{"compound": "MgO(100) [Fm3̄m] with a Pt₂B(0001) [P6₃/mmc] overlayer, coincidence cell 2", "method": "r2SCAN+rVV10 with HSE06 band edges", "remark": "this method failed a lab check: a barrier's change between two metals on one substrate", "electron injection barrier [eV]": 4.09, "hole injection barrier [eV]": 2.60}
{"compound": "1L arsenene on a Ru(101̄1) electrode", "method": "r2SCAN+rVV10 with HSE06 band edges", "remark": "the sheet didn't stay whole; this method failed a lab check: a barrier's change between two contacts, against spectra", "electron injection barrier [eV]": 0.973, "hole injection barrier [eV]": 1.13}
{"compound": "TiSi on a Cd₂SeTe(001) substrate", "method": "r2SCAN with HSE06 band edges", "remark": "this method failed a lab check: a barrier's change between two contacts on one III–V crystal; this method failed a lab check: a barrier's change between two nitrides or other such compounds on Si or Ge", "electron injection barrier [eV]": -0.200, "hole injection barrier [eV]": 1.30}
{"compound": "BaWO₄(001) covered by CuPd(110)", "method": "r2SCAN+rVV10 with HSE06 band edges", "electron injection barrier [eV]": 2.41}
{"compound": "Fm-3m Ag(110) on Immm LiC(112), fit 4", "method": "r2SCAN+rVV10 with HSE06 band edges", "remark": "this method failed a lab check: a barrier's change between two metals on one substrate", "electron injection barrier [eV]": 0.801, "hole injection barrier [eV]": 3.84}
{"compound": "YAs on a BP(110) substrate", "method": "r2SCAN with HSE06 band edges", "remark": "this method failed a lab check: a barrier's change between two contacts on one III–V crystal; this method failed a lab check: a barrier's change between two nitrides or other such compounds on Si or Ge", "electron injection barrier [eV]": 1.29, "hole injection barrier [eV]": 0.657}
{"compound": "SrY₂O₄(001) [Pnma] with a Nb(100) [Im3̄m] overlayer", "method": "r2SCAN+rVV10 with HSE06 band edges", "remark": "this method failed a lab check: a barrier's change between two metals on one substrate", "electron injection barrier [eV]": 0.928, "hole injection barrier [eV]": 4.37}
{"compound": "BaSiO₃(001) [P2₁2₁2₁] with a Sn(100) [I4₁/amd] overlayer", "method": "r2SCAN+rVV10 with HSE06 band edges", "remark": "this method failed a lab check: a barrier's change between two metals on one substrate", "electron injection barrier [eV]": 2.09, "hole injection barrier [eV]": 4.37}
{"compound": "CdS(110) [F4̄3m] with a NbTe₂(201̄) [C2/m] overlayer", "method": "r2SCAN+rVV10 with HSE06 band edges", "remark": "this method failed a lab check: a barrier's change between two metals on one substrate", "electron injection barrier [eV]": 0.719, "hole injection barrier [eV]": 1.39}
{"compound": "Tl on an InAlP₂(110) substrate", "method": "r2SCAN with HSE06 band edges", "remark": "this method failed a lab check: a barrier's change between two contacts on one III–V crystal; this method failed a lab check: a barrier's change between two nitrides or other such compounds on Si or Ge", "electron injection barrier [eV]": 1.25, "hole injection barrier [eV]": 0.983}
{"compound": "Tl on a Ge(001) substrate", "method": "r2SCAN with HSE06 band edges", "electron injection barrier [eV]": 0.707, "hole injection barrier [eV]": -0.0543}
{"compound": "InSe(0001) [R3m] with a Pb(111) [Fm3̄m] overlayer", "method": "r2SCAN+rVV10 with HSE06 band edges", "remark": "this method failed a lab check: a barrier's change between two metals on one substrate", "electron injection barrier [eV]": -0.306, "hole injection barrier [eV]": 1.43}
{"compound": "CaCd₂As₂(0001) [P3̄m1] with a NdCd(110) [Pm3̄m] overlayer", "method": "r2SCAN+rVV10 with HSE06 band edges", "remark": "this method failed a lab check: a barrier's change between two metals on one substrate; 4f levels left out", "electron injection barrier [eV]": 0.609, "hole injection barrier [eV]": 0.297}
{"compound": "LaScO₃(001) covered by Au(111)", "method": "r2SCAN+rVV10 with HSE06 band edges", "electron injection barrier [eV]": 3.32}
{"compound": "ThOS(001) [P4/nmm] with a Pd(100) [Fm3̄m] overlayer", "method": "r2SCAN+rVV10 with HSE06 band edges", "remark": "this method failed a lab check: a barrier's change between two metals on one substrate", "electron injection barrier [eV]": -0.0110, "hole injection barrier [eV]": 1.86}
{"compound": "Cu₃TaS₄(110) [P4̄3m] with a ZrB₂(101̄1) [P6/mmm] overlayer", "method": "r2SCAN+rVV10 with HSE06 band edges", "remark": "this method failed a lab check: a barrier's change between two metals on one substrate", "electron injection barrier [eV]": 1.45, "hole injection barrier [eV]": 1.40}